First-principles data

## GaN:Zn,Si (16.7 and 16.7 cat%, respectively), layered hexagonal structure with the layers fixed flat, fully relaxed, single Ga₃₂Zn₈Si₈N₄₈ SQS
GGA-PBEsol results
remark: not checked against measurements
lattice constant a: 3.281 Å
c lattice parameter: 4.660 Å

## B-doped wurtzite Al₀.₇₅Sc₀.₂₅N with B on 8.33% of cation sites, (0001) film, +3% epitaxial strain, one Al₃₂Sc₁₂B₄N₄₈ SQS supercell
r2SCAN meta-GGA results
remark: not checked against measurements
lattice constant a: 3.306 Å
c lattice parameter: 4.809 Å